Formula, Space group, Method, Refractive index anisotropy (Δn), n
La2ScAlO6, R-3, "r2SCAN, of the electrons alone, at long wavelengths", 0.061, 2.138